DFT results

* ScIr3B2 [P6/mmm], Mg substituting for Sc, 25% Mg: r2SCAN (remark: doubtful: the cells may differ in a second way, such as a distortion that only some of them made, so their differences needn't come from the stated change) average DOS within approximately ±0.4 eV of the Fermi level 0.256 states/eV per atom